Simulation summary

crystal, symmetry, system, method, remark, result
stannite Cu2CdSnTe4, -, Sn antisite on the Cu site (SnCu), HSE, further charges may be stable, charge-state transition level (+/0) referenced to the VBM 0.69 eV; charge-state transition level (+/0) under the CBM 0.02 eV
Ag2Zn3F8, C2/m, "Zn vacancy, site 2a at 0 0 0", r2SCAN with HSE06 band edges, further charges may be stable, charge-state transition level (-/2-) referenced to the VBM 2.81 eV; charge-state transition level (-/2-) under the CBM 0.79 eV
Bi2ZnZrO6 (bismuth zinc zirconium oxide), "R3, no. 146", "O monovacancy (VO), 9b position, fractional coordinates 0.1, 0.73, 0.28", r2SCAN with HSE06 band edges, further charges may be stable, charge-state transition level (2+/0) referenced to the VBM 2.72 eV; charge-state transition level (2+/0) under the CBM 1.54 eV
Ga5P3Se3, Pmm2, "Mg on Ga's site, site 2g at 0 0.34 0.01", HSE, further charges may be stable, charge-state transition level (+/0) referenced to the VBM 0.17 eV; charge-state transition level (+/0) under the CBM 1.42 eV; charge-state transition level (0/-) referenced to the VBM 0.42 eV; charge-state transition level (0/-) under the CBM 1.17 eV